First-principles data

Ta6V2Pd (Immm) was studied in vdW-DF2 (remark: doubtful: it includes the strain energy of another functional's geometry), where its mixing energy relative to Ta₈Pd and V₈Pd in the I4/mmm structure equals 16.81 meV per atom.